First-principles data

1. Nb3S4 [P-3m1], Mo substituting for Nb (site 1 of 2), 1 in 12: DFT-LDA (remark: doubtful: it includes the strain energy of another functional's geometry) substitutional energy 1.25 eV
2. In3AlGaSbAs4 [Cm]: DFT (r2SCAN) V/N 27.2 A^3/atom
3. hexagonal Ba$_2$Al(10$\bar{1}$0) surface [P$\bar{6}$2m, No. 189], 15.2 Å thick: hybrid DFT (HSE06) (remark: doubtful: it includes the strain energy of another functional's geometry) specific surface energy 0.39 J m⁻²
4. Ti3Co5Al2 [P4/mmm], (110) surface, 4.1 Å film: r2SCAN+rVV10 (remark: doubtful) density of electronic states g(E) within roughly 0.2 eV on either side of the Fermi level 0.843 states/eV per atom, spin polarization around the Fermi energy -22.49 %, largest on-site spin moment 1.221 μ_B
5. rhombohedral Pt$_2$Te$_3$ [R$\bar{3}$m, No. 166], Sb on the Pt site (next to 3 Pt and 3 Te), 1 out of 16: DFT-LDA (remark: doubtful: it includes the strain energy of another functional's geometry) substitutional energy 1.16 eV
6. tetragonal ScHfSb [P4/nmm, No. 129], In on the Sb site, 1 out of 8: vdW-DF-C09 density of electronic states g(E) within roughly 0.4 eV on either side of the Fermi level 0.787 states/eV per atom
7. monoclinic Sn$_3$O$_4$ (tritin tetroxide) [P2$_1$/c, No. 14], Ta on the Sn site (3-fold site), 1 out of 12: r2SCAN+rVV10 M$_{tot}$ per cell 1 μ_B
8. Sc$_3$RuPt$_2$, (10-10) film, thickness ≈ 12 Å, indexed as {211} in the underlying cubic cell, Pd substituted for the outermost Pt: rVV10 density of electronic states g(E) within roughly 0.2 eV on either side of the Fermi level 0.544 states/eV per atom